Crystal  Space group  System  Method  Remark  Theoretical E_gap [eV]  experimental value
monoclinic In₂Ga₂GeO₈  C2/m  -3% biaxial strain in (001), no Poisson relaxation  PBEsol+D3  -  2.0  -
LaIrSbO6  P312  -4.5% biaxial strain in the (0001) plane  HSE12s  -  0.0  -
orthorhombic SnGe₄Se₅  Immm  uniaxial strain ∥ [001]: +2%  DFT-PBEsol  -  0.0  -
cubic FeCo₂Zn  Fm3̄m  -  DFT-HSE06  -  0.0  -
tetragonal TiRuCu  I4mm  -  DFT-r2SCAN  -  0.0  -
Cd2Hg2ZnSe3S2  Cm  -  GW (G0W0 from r2SCAN)  -  0.9  -
tetragonal Ru₂Co₈In₅Ga  I4/mmm  -  mBEEF  -  0.0  -
monoclinic MoPt₃S₈  C2/m  -  rev-vdW-DF2  -  0.0  -
orthorhombic Bi₂Se₃  Pnma  biaxial ε∥ = -0.75%, (001) plane  GW (G0W0 from r2SCAN)  -  1.5  unstrained Bi2Se3 (tetradymite, R-3m): band gap 0.27 eV (298 K)
tetragonal MgHg₂ZnTe₄  P4̄m2  cell parameters taken from CdHg₂ZnTe₄  DFT-HSE06  -  1.1  -
trigonal MgCd₄Zn₃Se₈  P3m1  -  DFT-HSE06  -  1.7  -
tetragonal VCoGe₂  P4/nmm  biaxial ε∥ = -1%, (001) plane  optB88-vdW  -  0.0  -
tetragonal SrPbMo₂O₈  I4̄  -  DD-RSH-CAM  -  5.4  -
orthorhombic Nb₆Cr₂Sn  Imm2  +3% biaxial strain in (001), no Poisson relaxation  DFT-PBEsol  -  0.0  -
Ti4Pt2Si3Ge  Amm2  -  N12  -  0.0  -
H2Mn2O3  P-3m1  -  MS-B86bl  not the ground state; doubtful: so small a gap may close between the k-points  0.1  -
monoclinic Sr₃Mg₂P₄  C2/m  +2% biaxial strain in (100), no Poisson relaxation  vdW-DF2  -  0.0  -
monoclinic CaAg₂GeS₃Se  P2₁  -  DFT-PBEsol  -  1.1  -
monoclinic CsTiSe₂  C2/c  biaxial ε∥ = -3%, (100) plane  B3LYP  -  2.0  -
orthorhombic CoNi₃Si₈  Cmmm  biaxial ε∥ = +1.5%, (010) plane  DFT (LDA)  -  0.0  -
trigonal CaBi₂O₆  P3̄1m  -  DFT-HSE06  -  2.6  -
hexagonal ZnTiO₃  -  uniaxial strain ∥ [0001]: +0.5%  DFT (LDA)  -  3.0  unstrained ZnTiO3 (R-3): band gap 3.06 eV
trigonal ScGe₂BiTe₅  P3m1  -  DFT-HSE06  -  0.9  -
LiMgPdSn-type CrFeCoGe  -  biaxial ε∥ = -0.8%, (001) plane  DFT-PBEsol  -  0.0  -
CuAu-type NbIr  -  -  HSE12s  -  0.0  NbIr (phase not stated): band gap 0 eV (a metal, no gap)
trigonal NiTl₂F₆  P3̄m1  -  DFT-HSE06  -  1.9  -
CdSnP₂ chalcopyrite  -  +1.8% shear, axes [110] and [001]  DFT-HSE06  -  1.2  unstrained CdSnP2 (I-42d): band gap 1.16 eV (300 K, reflectance spectra)
monoclinic KGaS₂  C2  -  r2SCAN0  -  5.1  -
WSe2  P-6m2  at 1 GPa  DFT-HSE06  -  1.5  WSe2 (2H, P63/mmc) at ambient pressure: band gap 1.2 eV (bulk, indirect)
monoclinic Na₄GaCl₅  C2/m  -  GW (G0W0 from r2SCAN)  -  5.9  -
rhombohedral CsIrS₂  R3m  -  DD-r2SCANH  -  2.4  -
SO3  P21/c  -  DD-RSH-CAM  -  10.7  -